| Crystal | Space group | Theory | Remark | κ_lat anisotropy (most conductive over least conductive direction) at T = 300 K in HSE06 | HSE06 BTE fraction of phonon thermal conductivity arising from intermode tunneling at 300 K [%] | Average frequency-normalised phonon broadening at 300 K at the HSE06 level [%] | HSE06 lattice thermal conductivity along the least conductive direction at 300 K [W m⁻¹ K⁻¹] | Orientationally averaged κph at T = 300 K from the BTE with HSE06 force constants [W m⁻¹ K⁻¹] |
|---|---|---|---|---|---|---|---|---|
| GePS | Pnna | Boltzmann equation in the hybrid HSE06+D3 | relaxed again to a c axis 9% shorter than its try's | 6.5 | 2.39 | 0.6 | 1.57 | 6.98 |